DFT results

| compound | space group | functional | volume per atom [Å3/atom] |
|---|---|---|---|
| Ba1 P10 Si7 | P1, no. 1 | r2SCAN | 20.6 |